Simulation summary

Task: estimate the r²SCAN result for CaYPd2 (space group R3).
Answer: volume 23.4 Å³/atom

Q: What does r2SCAN+U ΔSCF, scaled to measurement give for orthorhombic RbY2F7 (space group Cmmm)?
A: The estimated energy of Eu²⁺'s lowest 4f-5d absorption is 3.19 eV.

Task: estimate the r²SCAN result for hexagonal SrZnOS (space group P63mc).
Answer: density 4.35 g/cm³, energy above competing phases -3 meV/atom and cohesive energy 4.32 eV/atom

Task: estimate the r²SCAN result for orthorhombic CaSmSi2 (space group Pmmn) (remark: 4f moments left out).
Answer: magnetic moment 0.00 μB/atom

Q: What does HSE06 give for Li2HfI6 (space group R-3)?
A: The theoretical band gap is 3.03 eV.

Task: estimate the r²SCAN result for tetragonal Ca26PdS27 (space group I4/mmm).
Answer: density 2.70 g/cm³, energy above competing phases 36 meV/atom and cohesive energy 4.91 eV/atom

Q: What does r2SCAN+rVV10 give for Th2PtSi3 (space group Imm2)?
A: The volume is 20.8 Å³/atom.

Task: estimate the HSE06 result for chalcopyrite BeCN2 (space group I-42d).
Answer: theoretical band gap 5.17 eV

Q: What does r²SCAN give for Ti2GaC MAX phase?
A: The formation energy is -0.85 eV/atom.

Task: estimate the r2SCAN-D4 result for Mg2(difluoroterephthalate)(terephthalate)(pyrazine).
Answer: binding of NF3 22.0 kJ/mol, density 0.716 g/cm³, largest sphere that fits 8.98 Å and largest sphere that passes 6.8 Å

Q: What does r²SCAN give for cubic PdAsS (space group P213)?
A: The formation energy is -0.41 eV/atom.

Q: What does r2SCAN+rVV10 give for hexagonal HgAs2O3 (space group P6/mmm)?
A: The formation energy is -0.91 eV/atom.

Task: estimate the VASP (PBE+U) result for the Ba-O defect in GaN.
Answer: level above the valence edge 0.7840 eV, log10 of the hole capture coefficient -7.29 cm³/s and radiative electron capture coefficient 1.10 10⁻¹³ cm³/s

Task: estimate the BEEF-vdW result for rhombohedral Gd3O4I (space group R-3m).
Answer: volume 18.9 Å³/atom

Q: What does r2SCAN+U give for orthorhombic AgCrO4 (space group Cmcm)?
A: The magnetic moment is 0.00 μB/atom.

Task: estimate the r²SCAN result for the (121) surface of Ca3Si4 (space group Immm).
Answer: work function 3.49 eV

Q: What does HSE (33% exact exchange) defect energies in mass action give for GaSb with Cd impurities at 10^19 cm⁻³, grown at 400 °C under conditions corresponding to 0.65 on a scale from anion-poor (0) to anion-rich (1) (remark: in holes, at the solubility limit)?
A: The log10 of the doping limit per cm³ is 19.53.

Task: estimate the r²SCAN result for Ac2NiCu (space group Fm-3m).
Answer: density 9.20 g/cm³, energy above competing phases 128 meV/atom, cohesive energy 3.95 eV/atom and states at Fermi level 0.83 per eV per atom

Q: What does our DFT code (PBEsol) give for Si: the Si(001) surface with 1 As, 2 B and 2 H added, structure 6f424f?
A: The energy from the start is -3.95 eV.

Q: What does r2SCAN+rVV10 give for tetragonal Ag2ZnSiO4 (space group I-4)?
A: The density is 6.08 g/cm³, the energy above competing phases is 8 meV/atom and the cohesive energy is 4.66 eV/atom.

Q: What does HSE06 give for monoclinic Sb3O4Cl (space group P2/c)?
A: The theoretical band gap is 3.92 eV.

Q: What does r²SCAN give for rhombohedral Sm2SeF4 (space group R-3m) (remark: 4f moments left out)?
A: The magnetic moment is 0.00 μB/atom.

Q: What does HSE (33% exact exchange) with PBEsol spin-orbit shift give for ZnTe with P impurities at 10^18.82 cm⁻³, grown at 850 °C under conditions corresponding to 0.55 on a scale from anion-poor (0) to anion-rich (1)?
A: The acceptor level is 0.0447 eV.

Q: What does HSE06 give for threefold F in HfO2, 2 nm on 1.1 nm of SiO2 with a dipole of +0.2 V?
A: The binding energy is 0.000 eV.

Task: estimate the r²SCAN result for orthorhombic Li5O2F (space group Imm2).
Answer: volume 8.9 Å³/atom

Task: estimate the r²SCAN result for monoclinic Tb2Cu7Ga3 (space group P2/m).
Answer: density 8.83 g/cm³, energy above competing phases -1 meV/atom and states at Fermi level 0.38 per eV per atom

Task: estimate the r²SCAN result for rhombohedral CaRhF6 (space group R-3) (remark: the magnetic order is undecided).
Answer: largest atomic moment 0.59 μB, magnetisation 0.10 T and lead of parallel spins over the best other order 0.0 meV per magnetic atom

Task: estimate the r²SCAN result for triclinic Na4MoO5 (space group P-1).
Answer: formation energy -2.06 eV/atom

Q: What does r²SCAN give for orthorhombic Ni12Sn3Te2 (space group Cmmm)?
A: The formation energy is -0.13 eV/atom.

Q: What does GGA-PBE give for tetragonal RbNi2Se2 (space group I4/mmm)?
A: The volume is 21.9 Å³/atom.

Q: What does our DFT code (r2SCAN) give for cubic AlN, doped with 10^15 cm⁻³ Mg, grown at 1100 °C with anion share 0.8 and 10^−1 bar of hydrogen, annealed at 1100 °C (remark: hydrogen from H2 or its compound with the anion, whichever gives it the lower chemical potential)?
A: The Fermi level at 300 K is 0.342 eV and the supersaturation is -1.46 eV.

Q: What does PET-MAD corrected by r2SCAN+rVV10, by classical dynamics give for trigonal BaAg2S2 (space group P-3m1) (element: Ag, temperature: 600, vacancies: 4)?
A: The log10 of Ag's tracer diffusion coefficient (or its upper limit) at 600 K with 4% of its sites empty, in dynamics under a potential corrected by DFT is -5.69 cm²/s, the log10 of Ag's ionic conductivity (or its upper limit) at 600 K with 4% of its sites empty, in dynamics under a potential corrected by DFT is -0.64 S/cm and the activation energy of Ag's diffusion with 4% of its sites empty, in dynamics under a potential corrected by DFT is 0.26 eV.